HSE06 on r²SCAN geometries run on zinc monoselenide in F4̄3m, full screw dislocation, Burgers vector 1/2⟨110⟩, line along ⟨110⟩, core structure: shuffle set, in the middle of a six-membered ring, dipole array with cores 20 Å apart (remark: the same calculation in r2SCAN missed its lab check) finished: E_core − E_core(lowest structure in r2SCAN) = 0.003 eV/Å
dielectric-dependent r²SCAN hybrid on r²SCAN geometries run on gallium(III) antimonide in F4̄3m, 90-degree Shockley partial, Burgers vector 1/6⟨112⟩, line along ⟨110⟩, glide plane (111), core structure: glide set, with the single-period reconstruction, dipole array with cores 21 Å apart (remark: the same calculation in r2SCAN missed its lab check; the cell has little or no gap, so it may not be converged; an electronic state is unsure) finished: mean dislocation core energy difference from the lowest r2SCAN structure, averaged over Ga and Sb cores = 0.034 eV/Å
r²SCAN run on aluminium antimonide in F4̄3m, full screw dislocation, Burgers vector 1/2⟨110⟩, line along ⟨110⟩, core structure: shuffle set, in the middle of a six-membered ring, dipole array with cores 21 Å apart (remark: this method missed its lab check; the lowest core is split in two, so its energy depends on the cell) finished: E_core − E_core(lowest structure in r2SCAN) = 0.062 eV/Å
r²SCAN run on indium monophosphide in F4̄3m, 30-degree Shockley partial, Burgers vector 1/6⟨112⟩, line along ⟨110⟩, glide plane (111), core structure: glide set, unreconstructed, dipole array with cores 20 Å apart (remark: this method missed its lab check; the cell has little or no gap, so it may not be converged; the structures' cores lie at unlike spacings) finished: mean dislocation core energy difference from the lowest r2SCAN structure, averaged over In and P cores = 0.071 eV/Å
r²SCAN run on BAs in F-43m, perfect screw dislocation, Burgers vector 1/2⟨110⟩, line along ⟨110⟩, core structure: glide set, reconstructed with a double period, dipole array with cores 17 Å apart (remark: this method missed its lab check; the lowest core is split in two, so its energy depends on the cell) finished: E_core − E_core(lowest structure in r2SCAN) = 0.081 eV/Å
dielectric-dependent r²SCAN hybrid on r²SCAN geometries run on cadmium(II) telluride in F4̄3m, 30-degree Shockley partial, Burgers vector 1/6⟨112⟩, line along ⟨110⟩, glide plane (111), core structure: shuffle set, without the glide set's core column, dipole array with cores 21 Å apart (remark: the same calculation in r2SCAN missed its lab check; the cell has little or no gap, so it may not be converged) finished: mean dislocation core energy difference from the lowest r2SCAN structure, averaged over Cd and Te cores = 0.262 eV/Å
r²SCAN run on germanium in Fd3̄m, 60° perfect dislocation, Burgers vector 1/2⟨110⟩, line along ⟨110⟩, glide plane (111), core structure: glide set, with a 5/7 ring and a single period, dipole array with cores 20 Å apart (remark: this method missed its lab check; the cell has little or no gap, so it may not be converged; depends a little on where the elastic correction puts the line; the structures' cores lie at unlike spacings) finished: E_core − E_core(lowest structure in r2SCAN) = 0.085 eV/Å
HSE06 on r²SCAN geometries run on zinc telluride in F4̄3m, 90-degree Shockley partial, Burgers vector 1/6⟨112⟩, line along ⟨110⟩, glide plane (111), core structure: glide set, unreconstructed, dipole array with cores 20 Å apart (remark: the same calculation in r2SCAN missed its lab check; the structures' cores lie at unlike spacings) finished: mean dislocation core energy difference from the lowest r2SCAN structure, averaged over Te and Zn cores = -0.006 eV/Å